DFT results

* C<sub>16</sub>H<sub>8</sub>F<sub>3</sub>NS<sub>3</sub> (space group P-1): r²SCAN with spin–orbit coupling valence-band spin-splitting energy 0.00 meV, valence-band spin-splitting coefficient α 0.00 eV Å, conduction-band spin splitting 0.00 meV, linear spin-splitting coefficient of the conduction band 0.00 eV Å
* Hf3Nb3Al2 (space group Pmmm): r2SCAN meta-GGA N(E<sub>F</sub>) 0.98 per eV per atom